{"compound": "Ga2AmCl8", "space_group": "P2/c", "method": "r2SCAN+rVV10", "mean Bader charge (Ga) [e]": 1.65, "mean Bader charge (Am) [e]": 1.59, "mean Bader charge (Cl) [e]": -0.61}
{"compound": "Ca-Ag-In-Al compound Ca2Ag3InAl4", "space_group": "P-4m2", "method": "r2SCAN", "mean Bader charge (Ca) [e]": 1.41, "mean Bader charge (Ag) [e]": -1.79, "mean Bader charge (In) [e]": -0.77, "mean Bader charge (Al) [e]": 0.83}
{"compound": "nickel iron vanadium oxide (NiFeV4O12)", "space_group": "C2", "method": "r2SCAN+U", "mean Bader charge (Ni) [e]": 1.44, "mean Bader charge (Fe) [e]": 1.60, "mean Bader charge (V) [e]": 2.31, "mean Bader charge (O) [e]": -1.02}
{"compound": "Na3Sc2SbTe6", "space_group": "C2/m", "method": "r2SCAN+rVV10", "mean Bader charge (Na) [e]": 0.85, "mean Bader charge (Sc) [e]": 1.72, "mean Bader charge (Sb) [e]": 0.76, "mean Bader charge (Te) [e]": -1.12}
{"compound": "Ca-La-Ir compound Ca3LaIr", "space_group": "C2/m", "method": "r2SCAN", "mean Bader charge (Ca) [e]": 0.99, "mean Bader charge (La) [e]": 0.13, "mean Bader charge (Ir) [e]": -3.10}
{"compound": "SiF4", "space_group": "I-43m", "method": "r2SCAN+rVV10", "mean Bader charge (Si) [e]": 3.40, "mean Bader charge (F) [e]": -0.85}
{"compound": "calcium molybdenum nitride (CaMoN2)", "space_group": "P6_3/mmc", "method": "r2SCAN", "mean Bader charge (Ca) [e]": 1.39, "mean Bader charge (Mo) [e]": 1.70, "mean Bader charge (N) [e]": -1.54}
{"compound": "lead uranium fluoride (PbUF7)", "space_group": "P-1", "method": "r2SCAN+rVV10", "mean Bader charge (Pb) [e]": 1.66, "mean Bader charge (U) [e]": 3.14, "mean Bader charge (F) [e]": -0.69}